Calculated properties

ordered Mg0.5Cd0.25Zn0.25Te (I-42m), neutral missing Cd atom, Cd-rich conditions; r²SCAN+rVV10; defect formation enthalpy ΔH_f 3.3 eV
Hg2CdSe3 (Cc), neutral missing Se atom, Se-rich conditions; r²SCAN+rVV10; defect formation enthalpy ΔH_f 1.7 eV
CuHg2GaS4 (Pmn2_1), neutral missing Cu atom, Cu-rich conditions; r²SCAN; defect formation enthalpy ΔH_f 0.8 eV
Sr2Ag2Sn3 (Cmcm), neutral missing Sn atom, Sn-rich conditions; r²SCAN+rVV10; defect formation enthalpy ΔH_f 1.5 eV